Simulation summary

Pb2Sn4TeSSe4 (Cmmm, no. 65); DFT (PBEsol) (remark: doubtful: the cell and its end members may not have kept one structure); mixing energy relative to PbSn2SSe2 and PbSn2TeSe2 in the I4/mmm structure 12.44 meV/atom